Calculated properties

NbH₃Cl₂ + H₂ → NbH₄Cl + HCl (gas-phase protonolysis) by ωB97X-D3(BJ) → length of the newly formed Nb–H bond in the first product 1.78 Å, Mayer bond order of the new Nb-H bond in the first product 0.96, Hirshfeld atomic charge of niobium in product 1 0.66 e, interatomic distance R(H-Cl) of the newly created bond in the second product 1.28 Å, MBO of the newly formed H–Cl bond in product 2 0.99